Simulation summary

compound	symmetry	case	theory	remark	result
Zn₂SnO₄ (P₄₁₂₂) with 25% of the Sn sites occupied by Ta (3.1×10²¹ cm⁻³)	-	periodic array of neutral dopants, at the undoped r2SCAN lattice, no spin-orbit coupling	LAK on r2SCAN geometries	not checked against measurements	EF − EC (undoped host with the same number of electrons in jellium) 1.916 eV
perovskite BaTiO3 with 6 Ca for Ba and 6 Hf for Ti in 8 formula units	-	one quasi-random cell, stress-free, space group Cc	r2SCAN+rVV10	not checked against measurements	CN_eff(Ca) 6.8; max. Ca displacement from ideal site 0.44 Å; average Hf bond length 2.073 Å; shortest bond distance involving hafnium 2.024 Å; CN_eff(Hf) 5.9; max. Hf displacement from ideal site 0.11 Å
NbSi2	P6222	Sn on Nb's site	PBEsol on r2SCAN geometries	not checked against measurements	defect formation energy of dissolved Sn, chemical potentials fixed by bulk Sn and bulk Nb 5.07 eV
amorphous Ga-Zn mixed oxide with a molar Ga-to-Zn ratio of 2:1	-	O atom (neighbours Ga at 1.86 Å (which has 4 O), Zn at 1.96 Å (2 O), Zn at 1.98 Å (5 O); 3.47 Å from the defect) at an O vacancy holding one H (charge -1; as H on metal; the missing O was bonded to 2 Ga and 1 Zn; nearest metals Ga at 1.4 Å, Zn at 1.8 Å, Ga at 2.2 Å, Ga at 3.1 Å and Ga at 3.2 Å)	HSE06 on r2SCAN geometries	such values missed their lab check; a learned potential made the glass; metals trap two of the electrons	¹⁷O QCC (C_Q) 4.11 MHz; asymmetry parameter η of the electric field gradient tensor 0.49
monoclinic Ga₂O₃	#12	cleavage on the (-201) plane, β-gallia-type structure, axes b < c < a, β = 104°, cut between atomic planes 1.07 Å apart, with Ga outermost on both sides	r²SCAN	on a k-mesh that may miss the band edges	calculated Eg (rigid opening δ = 1.4 Å) 0.69 eV; calculated Eg (rigid opening δ = 1.9 Å) 0.12 eV; calculated Eg (rigid opening δ = 2.6 Å) 0.00 eV; calculated Eg (rigid opening δ = 3.6 Å) 0.08 eV
amorphous Ga-Zn mixed oxide with a molar Ga-to-Zn ratio of 1:1	-	O atom (bonded to 2 Ga and 1 Zn; 3.24 Å from the defect) at interstitial H (charge -1; as a hydroxyl; nearest metals Zn at 2.2 Å, Zn at 2.5 Å, Ga at 2.7 Å, Ga at 2.8 Å and Ga at 3.0 Å)	HSE06 on r2SCAN geometries	such values missed their lab check; a learned potential made the glass; metals trap two of the electrons; the sign means little, as η is near 1	¹⁷O QCC (C_Q) 3.48 MHz
monoclinic HfO2	P21/c	Al on Hf's site next to S on O's site, charge -1, on the O site with 4 Hf at 2.14 to 2.25 Å, atom: Hf with 6 O at 2.02 to 2.25 Å and 1 S at 2.48 Å, 2.5 Å from the defect	HSE06 ΔSCF on r2SCAN geometries	such values missed their lab check, which had only other elements; the frozen core may make Hf's shifts 10 to 20% too large	Hf 4f core-level shift (CLS) referenced to the ideal bulk crystal -0.63 eV
clean (110) surface of AlSb	-	neutral In atom on Al's site, 1.61 nm² cell	rev-vdW-DF2//r2SCAN+rVV10	r2SCAN+rVV10 missed its lab check	segregation energy from the sixth atomic layer to the top atomic layer, negative if favourable -0.33 eV; energy change on moving the atom from the sixth layer to the second layer -0.08 eV; 6th-to-3rd-layer segregation energy, negative when segregation is favoured -0.02 eV; energy change on moving the atom from the sixth to the fourth layer -0.01 eV
interstitial Zn in amorphous TiB₂	-	relaxed from the largest voids, mean over sites	PBEsol on r2SCAN geometries	the same calculation in r2SCAN missed its lab check; a learned potential made the glass; the glass settled further at some sites; an estimate, as the glass settled further at some sites; single hops understate the barrier to diffusion	E_sol at the saddle point of the easiest hop, referenced to bulk Zn 2.19 eV
the reaction HCOOH* → CHOH* + O* on Ru(10-15) precovered with 0.6 cymene per nm²	-	1.69 nm² cell, cymene: p-cymene	rev-vdW-DF2	this method missed its lab check on clean surfaces' barriers; the barrier may be far too high, as the path may not begin at the reactant's lowest pose; the search may have missed a lower arrangement of the layer	reverse barrier height, Eb,rev, from products at infinite separation on the surface 1.47 eV
α-quartz GeO2	P3121	Au migration by the interstitial mechanism, path: the lowest for long-range travel along one line, charge +1	r²SCAN	a rival form or path lies close; not checked against measurements	migration volume (positive if pressure raises the barrier) 4.2 Å³; biaxial strain sensitivity of the activation energy for migration, (001) plane, tension positive -23 meV/%; minimum strain derivative of the migration barrier over orientations, uniaxial stress along [100] (tensile strain positive) -52 meV/%; largest (most positive) strain coefficient of the migration energy among orientations, under uniaxial tension along [100] 30 meV/%
amorphous Si3N4 with 4.3 F and 4.3 NH per nm²	-	etch step (*N)SiF3 + Cl(g) → *N• + SiClF3(g) (Cl• breaking the last Si-N back bond, from the Si side; once the site has reacted with 2 HF), at a site where one Si atom starts bonded to F at 1.57, F at 1.58, F at 1.58, N at 1.67 Å, 1.16 nm² cell	r2SCAN+rVV10	not checked against measurements; its edge-sharing tetrahedra may be unusually reactive; one patch of a glass that a learned potential made; one site of one small amorphous model; the surface is metastable, as it has a lower form; without the halogen atom's spin-orbit coupling	energy of the separated products relative to the separated reactants 0.33 eV
substitutional Ga on the Al site near the interface of Al₂O₃ on cation-terminated In₀.₅Ga₀.₅As(001)	-	2.0 Å into the amorphous Al2O3 from interface 2, the lower cation-terminated (001) face of In0.5Ga0.5As against Al2O3, at a site bonded to 4 O, Fermi level at the VBM of In0.5Ga0.5As, against α-Ga and fcc Al	HSE	one site in one model; includes a wider rearrangement of the stack; a hybrid's energy for a metal is a doubtful reference; not checked against measurements	defect formation energy in charge state 0 2.43 eV
initially bare Nb(110), after adsorbing 9.8 H per nm²	-	reaction 1/2 H2(g) → H(surface), 0.92 nm² cell	rev-vdW-DF2//r2SCAN+rVV10	r2SCAN+rVV10 missed its lab check	ΔEr averaged over coverage from 0 to this value -0.93 eV; ΔEr averaged over the coverage interval starting at 6.5 nm⁻² and ending at this coverage -0.88 eV
reaction of WO(CH₃O)₂F₂ with CH₃OH to form WO(CH₃O)₃F and HF in the gas phase	-	-	PBE0-D3(BJ)//ωB97X-D3(BJ)	the same calculation in ωB97M-V missed its lab check on activation energies; the saddle lies below the separated products	enthalpic barrier at 298 K from infinitely separated reactants along the singlet reaction path -11.5 kJ/mol
LaF₃(0001)	-	ligand transfer F* + AlCl(CH3)2 → CH3* + AlFCl(CH3), which hands CH3 to a top La atom (originally bonded to 9 F; already with 1 CH3 in place of as many F), 1.33 nm² cell	HSE06-D3(BJ)//r2SCAN+rVV10	not checked against measurements; the ligand ends on another atom	energy of the separated products relative to the separated reactants 0.97 eV; desorption energy of the volatile product 1.38 eV
AlN	-	pair made of a Zr dopant on an Al site and a Be dopant on an Al site (Zr_{Al}–Be_{Al}), charge +1, spin 1/2, about C1 symmetry, nucleus: N with 3 Al at 1.88 to 1.89 Å, with the most spin	HSE	-	isotropic hyperfine parameter A_iso of ¹⁴N 22.5 MHz; ¹⁴N anisotropic hyperfine constant b (A∥ = a + 2b) 35.5 MHz; ¹⁴N nuclear quadrupole coupling constant 5.70 MHz; ηQ 0.01; ∫(ρ↑ − ρ↓) dV over the atom's Voronoi cell 0.771 electrons; s-projected spin magnetization within the atom's PAW sphere 0.018 electrons
rhombohedral LaAlO3	R-3c	N on O's site, net spin 1 μB at charge +4 and 0 μB at charge +3	DD-r2SCAN	it has rearranged away from the named sites	configuration-coordinate difference ΔQ between the q = +4 and q = +3 equilibrium geometries 2.90 amu^½ Å; ΔR_max between charge states +4 and +3 0.24 Å
a regular Si-Si bond with added N near the interface of SiO2 on Si(001)	-	0.2 Å into the amorphous SiO2 from interface 2	HSE	one site in one model; the defect moves or rebonds away from this site; not checked against measurements	ΔE_pass (molecular N₂ reference, EF at Si midgap, negative if exothermic) -0.19 eV; NH₃ passivation energy E_pass with 3/2 H₂ evolved (EF = Ev + Eg/2 of Si, exothermic if negative) 0.92 eV
C	Fd-3m	interstitial B, net spin 0 μB at charge +1 and 1 μB at charge 0, in a metastable form at charge +1	HSE	-	configuration-coordinate difference ΔQ between the q = +1 and q = 0 equilibrium geometries 0.47 amu^½ Å; ΔR_max between charge states +1 and 0 0.09 Å
amorphous In-Ga-Zn oxide (In:Ga:Zn = 1:2:1)	-	O atom (bonded to 1 In, 1 Ga and 2 Zn at 1.88 to 2.48 Å), defect-free, quenched sample 6	HSE06 on r2SCAN geometries	such values missed their lab check; a learned potential made the glass; the sign means little, as η is near 1	¹⁷O QCC (C_Q) 1.94 MHz
NiCl adsorbed on the mixed nickel/silicon-terminated (111) face of NiSi already covered with 3.5 N(CH₃)₂ species per square nanometer	-	1.16 nm² cell	rev-vdW-DF2	this method missed its lab check on clean surfaces	E_form (ref. Ni(s), HCl(g), H₂(g)) -1.52 eV; adsorption energy penalty vs. the clean surface (positive = weaker binding) 0.38 eV
bare Co(0001)	-	C atom (bonded to 3 F and C) of intact adsorbed CF3COOH, coverage 1.19 per nm²	RPBE ΔSCF on r2SCAN+rVV10 geometries	not checked against measurements	C 1s CLS (reference: C bonded to 3 F and C in CF₃COOH gas, adsorbate-free surface WF added) -2.67 eV
one B atom on free-standing monolayer 1H-WS2 with one S vacancy in the upper face	-	-	RPBE-D3(0) on r2SCAN+rVV10 geometries	barely checked against measurements	adsorption energy at the most favorable site (isolated-atom reference, positive if exothermic) 4.91 eV; energy relative to an adatom on the pristine sheet, at its deepest site -2.88 eV